Au<sub>3</sub>Mn<sub>2</sub> (#139) by r²SCAN (remark: not the ground state) → bulk modulus 128 GPa